Simulation summary

| compound | space group | system | theory | result |
|---|---|---|---|---|
| Mg2SiGeO6 | Cm | - | SevenNet-l3i5 (machine-learned potential) | isotropic shear modulus μ (Hill approximation) 69.03 GPa; E_Hill 172.3 GPa; highest zone-center phonon frequency of the computed cell 967.1 cm-1; Poisson's ratio (Hill) 0.248; longitudinal sound speed in the polycrystalline material 7.402 km/s; S-wave velocity of the polycrystalline material 4.285 km/s |
| Br6GeZn | R3 | - | PBE+D3(BJ) | static ε_r 9.7 |
| Al2GeI2Pb | P3m1 | two-dimensional structure, layer number N = 1 | DFT (LDA) | D(E) averaged from about 0.2 eV below to about 0.2 eV above E_F 0.315 states/eV per atom |
| B2NiTa(001) slab | Pnma | slab thickness = 4.1 Å | DFT (PBEsol) | calculated band gap E_g 0.00 eV |